Within r2SCAN, MoRh2 (Immm) is found to have a density of states within about 0.2 eV of the Fermi energy of 1.026 states/eV per atom, an average band velocity magnitude at EF of 4.023 10⁵ m/s, a Drude ħω_p (rms average over x, y and z) of 6.581 eV and a direction-averaged resistivity scaling figure of merit (ρ0λ) of 6.156 10⁻¹⁶ Ω m².

Zn4RhNi (I4/mmm) was studied in r2SCAN, where its (ρλ)_c equals 17.08 10⁻¹⁶ Ω m².

Rh3Zn (Pmmm) was studied in r2SCAN+SOC, where its density of states within about 0.2 eV of the Fermi energy equals 1.055 states/eV per atom and its average band velocity magnitude at EF equals 2.877 10⁵ m/s.

nickel gallium sulfide (NiGa2S4) (C2/m) (-4.5% uniaxial strain along [010], other dimensions held) was studied in rVV10, where its ω_max(Γ) of the simulation cell equals 408.6 cm⁻¹, its maximum atom-resolved spin moment equals 1.160 μ_B, its E_strain equals 16.23 meV atom⁻¹ and its uniaxial stress (tension positive) equals -5.927 GPa.

Within PBEsol, BaZnAlSi2 (I-4m2) is found to have a bulk modulus K of 67 GPa.

RuCd2 (I4/mcm) was studied in GAM, where its calculated electronic band gap equals 0.00 eV.

Pb2HgSnSe4 (P2/m) was studied in HSE06, where its density of states within about 0.2 eV of the Fermi energy equals 0.057 states/eV per atom.

Within BLYP, MgHgTe2 (Pmn2_1) is found to have an elastic Debye temperature θD of 151.4 K.

BaRhAg2 (R3m) was studied in PBEsol, where its C13 equals 15.17 GPa, its C33 equals 82.76 GPa, its C44 equals 4.61 GPa, its Drude ħω_p (rms average over x, y and z) equals 4.222 eV, its unscreened plasma energy in the basal plane equals 4.885 eV and its ħω_p,c equals 2.400 eV.

Ir5Pt (Cmmm) was studied in PBEsol (remark: without LO-TO splitting), where its highest-frequency Γ mode without LO–TO splitting equals 200 cm⁻¹.

Within r2SCAN, CrFe4Pd (F-43m) is found to have a magnetic moment of 2.55 Bohr magnetons per atom.

Sc2HfRu3Si3 (Amm2) was studied in LAK, where its calculated electronic band gap equals 0.00 eV.

Within r2SCAN, Nb5Mo3C4 (Cm) is found to have a mean interatomic distance between molybdenum and its 3 nearest neighbouring atoms of 2.130 Å and a mean interatomic distance between niobium and its 3 nearest neighbouring atoms of 2.179 Å.

Within WC, KInI2 (R3m) is found to have a V/N of 41.1 Å³ per atom.

cubic MgTi2O4 was studied in HSEsol, where its density of states within about 0.4 eV of the Fermi energy equals 0.332 states/eV per atom.

Within r2SCAN, Ga4BAs5 (I-4m2) is found to have a volumetric mass density of 5.305 g/cm^3, an average nearest-neighbor distance of 2.364 Å, a lattice constant a of 3.866 Å, a lattice constant c of 27.83 Å and a ⟨dNN⟩ (As site, 4-fold coordination) of 2.384 Å.